Formula, Space group, Case, Theory, Heat of formation [eV per atom]
La2Zn2BN3, Immm, -, DFT (r2SCAN), -0.99
Cs2Ag4CdFe6F26, C2/m, -, DFT (r2SCAN), -2.38
ZrSnSiO6, C2/m, -, r²SCAN+rVV10, -2.90
Bi2ZrO5, C2, -, r²SCAN+rVV10, -2.23
ScTa3, P4/mmm, -, DFT (r2SCAN), 0.04
SrZn2MoN4, P3121, -, DFT (r2SCAN), -0.64
MgAlPO, P2, -, r²SCAN+rVV10, -1.80
AlV2F9, P-3m1, -, r²SCAN+U, -3.40
NiIrCl5, P-1, -, r²SCAN+U+rVV10, -0.71
CuCoIn2Se5, P21/c, -, r²SCAN+rVV10, -0.41
Si2CO2, Pnma, -, r²SCAN+rVV10, -1.89
Cu2RhO2F, P2/m, -, DFT (r2SCAN), -0.93
Sc2Ge5, Pmmn, -, DFT (r2SCAN), -0.47
Zr2TaB2, P4/mbm, ISPIN = 1, DFT (r2SCAN), -0.52
SrPdIn4, Cmcm, -, DFT (r2SCAN), -0.55
FeTaO4, Cm, -, DFT (r2SCAN), -2.35